Computed values

Formula  Space group  Theory  Remark  net magnetization [μ_B/atom]
Ga5Ir3Ac2  Ibam  r2SCAN  -  0.00
W2LaCsO8  P4/nnc  HSE06  -  0.00
Tl2Pt2O7  Fd-3m  r2SCAN  -  0.00
Mn2EuO5  Pbam  r2SCAN  the magnetic order is undecided  0.88